Simulation summary

crystal  space group  system  method  remark  heat of formation [eV atom⁻¹]
RbSnTe2S  P-1  -  hybrid DFT (HSE06)  -  -0.64
orthorhombic Ge$_{3}$Pd$_{2}$  #62  -  rev-vdW-DF2  doubtful: it includes the strain energy of another functional's geometry  -0.34
monoclinic AsBa$_{3}$Hf$_{3}$P$_{5}$  #8  -  hybrid DFT (HSE06)  -  -1.27
tetragonal NbSbTiZr  #139  -  N12  -  -0.43
monoclinic Ca$_{3}$Ga$_{2}$Pt$_{4}$  #12  -  TM  doubtful: it includes the strain energy of another functional's geometry  -0.76
monoclinic Pb$_{3}$Pt$_{6}$SbZn$_{2}$  #6  -  SevenNet-l3i5 (machine-learned potential)  doubtful: it relaxed to a cell whose proportions differ from the given one's by over 8%  -0.32
orthorhombic C$_{3}$OZr$_{4}$  #65  -  hybrid DFT (HSE06)  -  -1.51
monoclinic AlCrSe$_{3}$  #11  2D sheet, 1-layer slab  rVV10  -  -0.56
Ca4Ir4Ga2SiGe  I4mm  -  DFT (PBEsol)  -  -0.68
TaNb2Ag6  R-3m  -  DFT-LDA  doubtful: it includes the strain energy of another functional's geometry  0.21
tetragonal FeRu$_{2}$V$_{5}$  #139  -  DFT (r2SCAN)  -  -0.24
monoclinic MnO$_{8}$Ti$_{3}$  #8  -  r2SCAN+rVV10  -  -3.01
monoclinic Ge$_{4}$Si$_{2}$Ta$_{2}$Ti  #5  -  DFT (PBEsol)  -  -0.46
trigonal Pb$_{2}$SSc$_{6}$  #164  -  AM05  doubtful: it includes the strain energy of another functional's geometry  -0.65
monoclinic Ge$_{3}$S$_{4}$Si  #5  -  SevenNet-l3i5 (machine-learned potential)  doubtful: it includes the strain energy of another functional's geometry  -0.28
tetragonal FeTaTi$_{2}$  #123  -  DFT (PBEsol)  -  -0.19
tetragonal AlAuTa$_{2}$  #123  -  MACE-MPA-0 (machine-learned potential)  -  -0.16
MgSnO2  Pmm2  -  MACE-MPA-0 (machine-learned potential)  doubtful: it includes the strain energy of another functional's geometry  -1.90
hexagonal AlInSc$_{4}$  #187  -  DFT (r2SCAN)  -  -0.43
hexagonal S$_{3}$ScZr  #188  -  DFT (PBEsol)  -  -1.78
tetragonal Au$_{5}$SrZn  #119  -  r2SCAN-L  doubtful: it includes the strain energy of another functional's geometry  -0.42
tetragonal Co$_{5}$FeZn$_{2}$  #139  -  DFT-LDA  doubtful: it includes the strain energy of another functional's geometry  0.00
orthorhombic AlBP$_{2}$  #31  -  MACE-MPA-0 (machine-learned potential)  -  -0.25
tetragonal Al$_{2}$SeSn  #122  -  BLYP  doubtful: it includes the strain energy of another functional's geometry  -0.43